Calculated properties

* Lu<sub>3</sub>AsSeS in Imm2, orthorhombic: r2SCAN+rVV10 G 58 GPa, Young's modulus 145 GPa
* monoclinic NaS$_2$Sb: r2SCAN+rVV10 G 17 GPa, Young's modulus 43 GPa
* AsO$_5$V in P4/n: r2SCAN+U G 38 GPa, Young's modulus 86 GPa
* C$_2$N$_4$Th in Fddd: r2SCAN+rVV10 G 47 GPa, Young's modulus 126 GPa
* CuOTl in I4/m: r2SCAN+U G 9 GPa, Young's modulus 23 GPa
* Cu$_5$Ga$_2$NiS$_8$ in P$\bar{4}$2m: r2SCAN G 32 GPa, Young's modulus 85 GPa
* Tc$_3$W in P4$_2$/mmc: r2SCAN G 97 GPa, Young's modulus 264 GPa
* LiAuSb in P63/mmc: PBEsol G 15 GPa, Young's modulus 41 GPa
* Mg$_3$O$_4$V in R$\bar{3}$m: r2SCAN+U G 128 GPa, Young's modulus 307 GPa
* MgRu$_2$Zn in I4/mmm: r2SCAN G 45 GPa, Young's modulus 122 GPa
* BiCaLiN$_2$ in Pmmm: r2SCAN G 20 GPa, Young's modulus 50 GPa
* Al$_2$Ge$_2$SrZn$_2$ in P$\bar{3}$m1: r2SCAN G 36 GPa, Young's modulus 89 GPa
* Cu$_2$GeMn in I4/mmm: r2SCAN G 38 GPa, Young's modulus 102 GPa
* CsF$_6$Fe in R$\bar{3}$: r2SCAN+U G 6 GPa, Young's modulus 16 GPa
* Ca$_4$O$_5$Sn in I4/m: r2SCAN+rVV10 G 65 GPa, Young's modulus 165 GPa
* MgGa2SiAs4 in P2221: r2SCAN+rVV10 G 39 GPa, Young's modulus 98 GPa